{"formula": "reaction Ru(cymene)(chd)* → Ru(cyclo[CH2CHCHCHCHCH])(cymene)* + H* on Ru(0001) precovered with 5.0 H per nm²", "case": "1.59 nm² cell, chd: 1,3-cyclohexadiene, cymene: p-cymene", "xc": "rev-vdW-DF2", "remark": "this method missed its lab check on clean surfaces' barriers; the search may have missed a lower arrangement of the layer; any barrier to entering the layer is left out", "energy of the activated complex relative to the reactant in the gas phase [eV]": -0.91}
{"formula": "reaction MoCp(CO)2(NO)* → Mo(CO)2(NO)* + (Cp)* on Mo(321) precovered with 1.8 (Cp) per nm²", "case": "lateral cell area: 1.67 nm²", "xc": "optB88-vdW//rev-vdW-DF2", "remark": "the same calculation in rev-vdW-DF2 missed its lab check on clean surfaces' barriers; the barrier may be far too high, as the path may not begin at the reactant's lowest pose", "energy of the activated complex relative to the reactant in the gas phase [eV]": -3.70}
{"formula": "the reaction Rh(acac)(cod)* → Rh(cyclo[CH2CH2CHCHCH2CHCHCH])(acac)* + H* on Rh(111) precovered with 2.5 CH3 per nm²", "case": "1.57 nm² cell, acac: acetylacetonate, cod: 1,5-cyclooctadiene", "xc": "optB88-vdW//rev-vdW-DF2", "remark": "the same calculation in rev-vdW-DF2 missed its lab check on clean surfaces' barriers; the search may have missed a lower arrangement of the layer; any barrier to entering the layer is left out", "energy of the activated complex relative to the reactant in the gas phase [eV]": -2.07}